* strontium rhodium arsenide Sr2Rh3As4 (P4mm): r2SCAN volume-specific absorption cross-section σ_abs/V of a small sphere in H₂O (400–700 nm) 23 μm²/μm³, volume-specific absorption cross-section σ_abs/V of a small sphere in H₂O (700–1350 nm) 5.8 μm²/μm³